Computed values

α-cristobalite SiO2(101) with 4.9 single silanols per nm², band of the Hf-N stretch of N bonded to two C and Hf (mixed with the torsion of CH3 bonded to C; the 3rd highest in wavenumber of 3 such; 2 modes per cell) at the reacting site after the step O-H* + Hf(NEtMe)4 → O-Hf(NEtMe)3* + HNEtMe, 1.6 nm² cell; r2SCAN+rVV10 (remark: not checked against measurements; the product may have lower forms; less sure, as it couples to atoms that were held); IR band intensity per simulation cell (electric field along the surface normal) 5.1 km/mol
otherwise H-passivated Si(001)-(2×1) surface, band of the symmetric B-H stretch of BH2 bonded to Ge and Si (one mode per cell) at the reacting site after the step B2H6(g) → BH3* + BH3(g) (at the two atoms of one dimer (bare Si and bare Ge)), 2.4 nm² cell; DFT-PBEsol (remark: not checked against measurements; the product may have lower forms); IR band intensity per simulation cell (electric field along the surface normal) 16 km/mol